First-principles data

ωB97M-V//ωB97X-D3(BJ) run on gaseous TaCl(NMe2), name: chloro(dimethylamido)tantalum (remark: not checked against measurements; a ground state's spin is unsure; spin-contaminated) finished: vertical ionisation energy (VIE) = 6.89 eV, IP_ad = 6.73 eV, EA_v = 0.55 eV, electron affinity (adiabatic) = 0.71 eV
PBE0-D3(BJ)//ωB97X-D3(BJ) run on gaseous MoHF5, name: pentafluorohydridomolybdenum (remark: not checked against measurements) finished: vertical ionisation energy (VIE) = 12.71 eV, IP_ad (cation rearranges during geometry optimization) = 7.97 eV, EA_v = 2.92 eV, electron affinity (adiabatic) = 3.62 eV, VDE of the anion = 4.31 eV